DFT results

Ti₄WIn₃ (P4/mmm, no. 123), neutral indium antisite on the tungsten site, supercell of 32 atoms; rev-vdW-DF2; density of states within about 0.4 eV of the Fermi level 0.787 states/eV per atom
W₃Mo₁₃ (Amm2, no. 38), neutral molybdenum antisite on the tungsten site (next to 7 Mo and 1 W), supercell of 32 atoms; TM; density of states within about 0.4 eV of the Fermi level 0.640 states/eV per atom
TiMo₂Se₆ (P3m1, no. 156), tellurium replacing selenium (site 6 of 6), 1 in every 24 substituted; optB88-vdW; density of states within about 0.4 eV of the Fermi level 0.222 states/eV per atom
Hf6RhSn2 (P-62m), Nb substituting for Hf (13-fold site), 1 in 18; PBEsol; density of states within about 0.4 eV of the Fermi level 0.793 states/eV per atom